Simulation summary

With HSE06, we obtain for a native O interstitial in low quartz (silicon dioxide) (charge -1, spin 1/2, about C1 symmetry) a total oxygen spin population of 1.03 electrons and a total silicon spin population of -0.03 electrons. With PBEsol on HSE06 geometries, we obtain for the Sn-vacancy pair (Sn_Zn–V_Zn) in zincite (zinc(II) oxide) (charge +2, spin 1, about Cs symmetry) a total oxygen spin population of 1.71 electrons, a total tin spin population of 0.00 electrons and a total zinc spin population of 0.29 electrons.